## non-crystalline In–Ga–Zn oxide with [In]:[Ga]:[Zn] = 3:1:1, Zn atom (bonded to 4 O; 2.98 Å from the defect) at an O vacancy holding one H (charge -1; as H on metal; the missing O was bonded to 2 In and 1 Zn; nearest metals In at 1.6 Å, In at 2.1 Å, In at 2.2 Å, Zn at 2.6 Å and Zn at 3.1 Å)
r2SCAN meta-GGA results
remark: not checked against measurements; a learned potential made the glass; it may ionize in a larger cell; metals trap two of the electrons, and in HSE06 such forms are almost never as stable as charge +1; without the cell's charged background, about 0.2 eV higher per unit of positive charge; with the core hole its sign may differ
Zn 1s binding energy shift without final-state effects, relative to the Zn average in the defect-free film: -0.12 eV
initial-state zinc 1s core-electron binding energy minus that of the same atom without the defect: 0.05 eV

## non-crystalline In–Ga–Zn oxide with [In]:[Ga]:[Zn] = 2:1:2, Zn atom (neighbours O at 1.98, 2.02 and 2.08 Å; H at 1.59 Å; nearest metal Ga at 2.78 Å; 1.59 Å from the defect) at an O vacancy holding two H (charge 0; as two H on metals; the missing O was bonded to 2 In, 1 Ga and 1 Zn; nearest metals Zn at 1.9 Å, In at 2.2 Å, Ga at 2.3 Å, In at 2.6 Å and Zn at 3.1 Å)
r2SCAN meta-GGA results
remark: not checked against measurements; a learned potential made the glass; includes a lasting rearrangement of the glass; with the core hole its sign may differ
Zn 1s binding energy shift without final-state effects, relative to the Zn average in the defect-free film: 1.11 eV
initial-state zinc 1s core-electron binding energy minus that of the same atom without the defect: 0.71 eV

## amorphous In-Ga-Zn oxide (In:Ga:Zn = 1:1:4), Zn atom (bonded to 3 O; to 4 O without the defect; 2.29 Å from the defect) at an O vacancy (charge +2; the missing O was bonded to 1 Ga and 3 Zn; nearest metals Zn at 1.8 Å, Zn at 2.3 Å, Zn at 2.3 Å, Ga at 2.3 Å and Ga at 3.2 Å)
r2SCAN meta-GGA results
remark: not checked against measurements; a learned potential made the glass; includes a lasting rearrangement of the glass; without the cell's charged background, about 0.2 eV higher per unit of positive charge; with the core hole its sign may differ
Zn 1s binding energy shift without final-state effects, relative to the Zn average in the defect-free film: 1.05 eV
initial-state zinc 1s core-electron binding energy minus that of the same atom without the defect: 0.84 eV

## amorphous InGaZnO4 with a low mass density of 5.24 g cm⁻³, Zn atom (bonded to 4 O; 3.16 Å from the defect) at interstitial H (charge -1; as H on metal; nearest metals Ga at 1.6 Å, Zn at 3.1 Å, Zn at 3.2 Å, Ga at 3.2 Å and Zn at 3.3 Å)
r2SCAN meta-GGA results
remark: not checked against measurements; a learned potential made the glass; usually not the lowest form at this charge; without the cell's charged background, about 0.2 eV higher per unit of positive charge; with the core hole its sign may differ
Zn 1s binding energy shift without final-state effects, relative to the Zn average in the defect-free film: -0.41 eV
initial-state zinc 1s core-electron binding energy minus that of the same atom without the defect: 0.04 eV

## non-crystalline In–Ga–Zn oxide with [In]:[Ga]:[Zn] = 1:3:6, Zn atom (bonded to 4 O; 2.56 Å from the defect) at interstitial H (charge -1; as a hydroxyl; nearest metals Zn at 2.4 Å, Zn at 2.5 Å, Zn at 2.6 Å, Ga at 2.6 Å and Zn at 3.0 Å)
r2SCAN meta-GGA results
remark: not checked against measurements; a learned potential made the glass; metals trap two of the electrons, and in HSE06 such forms are almost never as stable as charge +1; includes a lasting rearrangement of the glass; without the cell's charged background, about 0.2 eV higher per unit of positive charge; with the core hole its sign may differ
Zn 1s binding energy shift without final-state effects, relative to the Zn average in the defect-free film: 0.00 eV
initial-state zinc 1s core-electron binding energy minus that of the same atom without the defect: 0.03 eV

## non-crystalline In–Ga–Zn oxide with [In]:[Ga]:[Zn] = 5:1:6, Zn atom (bonded to 4 O; 3.21 Å from the defect) at an O vacancy holding two H (charge +2; as one H on metal and a hydroxyl; the missing O was bonded to 2 In and 1 Ga; nearest metals Ga at 1.7 Å, In at 2.1 Å, Zn at 3.2 Å, In at 3.3 Å and Zn at 3.4 Å)
r2SCAN meta-GGA results
remark: not checked against measurements; a learned potential made the glass; without the cell's charged background, about 0.2 eV higher per unit of positive charge; with the core hole its sign may differ
Zn 1s binding energy shift without final-state effects, relative to the Zn average in the defect-free film: 0.09 eV
initial-state zinc 1s core-electron binding energy minus that of the same atom without the defect: 0.10 eV

## amorphous oxide of In and Zn in the atomic ratio 1:3, Zn atom (bonded to 4 O; 3.99 Å from the defect) at an O vacancy holding two H (charge 0; as two H on metals; the missing O was bonded to 1 In and 3 Zn; nearest metals Zn at 2.1 Å, Zn at 2.1 Å, Zn at 2.3 Å, In at 2.3 Å and Zn at 3.2 Å)
r2SCAN meta-GGA results
remark: not checked against measurements; a learned potential made the glass; with the core hole its sign may differ
Zn 1s binding energy shift without final-state effects, relative to the Zn average in the defect-free film: 0.06 eV
initial-state zinc 1s core-electron binding energy minus that of the same atom without the defect: 0.01 eV

## non-crystalline In–Ga–Zn oxide with [In]:[Ga]:[Zn] = 5:1:3, Zn atom (bonded to 3 O; to 4 O without the defect; 1.67 Å from the defect) at an O vacancy (charge 0; the missing O was bonded to 1 Ga and 2 Zn; nearest metals Ga at 1.6 Å, Zn at 1.7 Å, Zn at 1.7 Å, Zn at 3.0 Å and Zn at 3.2 Å)
r2SCAN meta-GGA results
remark: not checked against measurements; a learned potential made the glass; with the core hole its sign may differ
Zn 1s binding energy shift without final-state effects, relative to the Zn average in the defect-free film: 0.77 eV
initial-state zinc 1s core-electron binding energy minus that of the same atom without the defect: 0.91 eV

## non-crystalline In–Ga–Zn oxide with [In]:[Ga]:[Zn] = 4:1:1, Zn atom (bonded to 3 O; to 4 O without the defect; 1.71 Å from the defect) at an O vacancy holding one H (charge -1; as H on metal; the missing O was bonded to 1 In and 2 Ga; nearest metals Zn at 1.7 Å, In at 1.8 Å, In at 2.3 Å, In at 2.4 Å and Ga at 3.5 Å)
r2SCAN meta-GGA results
remark: not checked against measurements; a learned potential made the glass; metals trap two of the electrons, and in HSE06 such forms are almost never as stable as charge +1; without the cell's charged background, about 0.2 eV higher per unit of positive charge; with the core hole its sign may differ
Zn 1s binding energy shift without final-state effects, relative to the Zn average in the defect-free film: 0.97 eV
initial-state zinc 1s core-electron binding energy minus that of the same atom without the defect: 0.75 eV

## amorphous Ga-Zn oxide (Ga:Zn = 1:1), Zn atom (bonded to 4 O; 2.27 Å from the defect) at interstitial H (charge -1; as H on metal; nearest metals Zn at 1.7 Å, Zn at 1.9 Å, Zn at 2.3 Å, Zn at 2.8 Å and Zn at 3.0 Å)
r2SCAN meta-GGA results
remark: not checked against measurements; a learned potential made the glass; usually not the lowest form at this charge; includes a lasting rearrangement of the glass; without the cell's charged background, about 0.2 eV higher per unit of positive charge; with the core hole its sign may differ
Zn 1s binding energy shift without final-state effects, relative to the Zn average in the defect-free film: -0.31 eV
initial-state zinc 1s core-electron binding energy minus that of the same atom without the defect: 0.03 eV

## amorphous oxide of Ga and Zn in the atomic ratio 5:1, Zn atom (neighbours O at 1.91, 1.94, 1.98 and 2.04 Å; nearest metal Ga at 3.11 Å), defect-free, quenched sample 1
r2SCAN meta-GGA results
remark: not checked against measurements; a learned potential made the glass
Zn 1s binding energy shift without final-state effects, relative to the Zn average in the defect-free film: -0.31 eV

## amorphous In-Ga-Zn oxide (In:Ga:Zn = 1:3:2), Zn atom (bonded to 4 O; to 5 O without the defect; 2.35 Å from the defect) at an O vacancy holding one H (charge +1; as H on metal; the missing O was bonded to 3 Ga and 1 Zn; nearest metals Ga at 1.8 Å, Ga at 2.2 Å, Ga at 2.3 Å, Zn at 2.3 Å and Ga at 2.9 Å)
r2SCAN meta-GGA results
remark: not checked against measurements; a learned potential made the glass; without the cell's charged background, about 0.2 eV higher per unit of positive charge; with the core hole its sign may differ
Zn 1s binding energy shift without final-state effects, relative to the Zn average in the defect-free film: 0.36 eV
initial-state zinc 1s core-electron binding energy minus that of the same atom without the defect: 0.41 eV

## amorphous oxide of In and Zn in the atomic ratio 1:5, Zn atom (bonded to 4 O; 3.30 Å from the defect) at an O vacancy holding two H (charge +2; as one H on metal and a hydroxyl; the missing O was bonded to 1 In and 3 Zn; nearest metals Zn at 1.9 Å, Zn at 2.2 Å, In at 2.3 Å, Zn at 2.8 Å and Zn at 3.1 Å)
r2SCAN meta-GGA results
remark: not checked against measurements; a learned potential made the glass; without the cell's charged background, about 0.2 eV higher per unit of positive charge; with the core hole its sign may differ
Zn 1s binding energy shift without final-state effects, relative to the Zn average in the defect-free film: 0.68 eV
initial-state zinc 1s core-electron binding energy minus that of the same atom without the defect: 0.08 eV

## amorphous In-Ga-Zn oxide (In:Ga:Zn = 4:2:3), Zn atom (bonded to 5 O; 2.26 Å from the defect) at interstitial H (charge +1; as a hydroxyl; nearest metals Zn at 2.3 Å, Zn at 2.4 Å, Zn at 2.4 Å, In at 2.5 Å and Ga at 3.0 Å)
r2SCAN meta-GGA results
remark: not checked against measurements; a learned potential made the glass; without the cell's charged background, about 0.2 eV higher per unit of positive charge; with the core hole its sign may differ
Zn 1s binding energy shift without final-state effects, relative to the Zn average in the defect-free film: -0.21 eV
initial-state zinc 1s core-electron binding energy minus that of the same atom without the defect: 0.32 eV